Calculated properties

r²SCAN+U predicts that tetragonal Mg14NiMnO16 (P4/mmm) has an effective electron mass in the c direction of 48 m₀.